Simulation summary

With r2SCAN, we obtain for C on Ge's site in diamond-cubic Ge [Fd-3m] (at the measured lattice, charge 0) (remark: such values missed their lab check; one k-point can split like atoms by about 0.3 eV) an initial-state Ge 2p core-level binding-energy shift relative to the perfect crystal, averaged over 4 atoms 2.1 Å from the defect center of 0.43 eV, an initial-state Ge 2p core-level binding-energy shift relative to the perfect crystal, averaged over 11 atoms 3.9 Å from the defect center of 0.04 eV and an initial-state Ge 2p core-level binding-energy shift relative to the perfect crystal, averaged over 4 atoms 4.7 Å from the defect center of -0.07 eV.
With r2SCAN, we obtain for the (Sn_Ge–Fᵢ) defect complex in zinc blende Si₀.₅Ge₀.₅ [F4̄3m] (ordered alloy phase, net charge -1) (remark: such values missed their lab check; one k-point can split like atoms by about 0.3 eV) an initial-state Ge 2p core-level binding-energy shift relative to the perfect crystal, averaged over 3 atoms 2.5 Å from the defect center of -0.53 eV, an initial-state Ge 2p core-level binding-energy shift relative to the perfect crystal, averaged over 4 atoms 4.6 Å from the defect center of -0.27 eV and an initial-state Ge 2p core-level binding-energy shift relative to the perfect crystal, averaged over 2 atoms 6.1 Å from the defect center of -0.34 eV.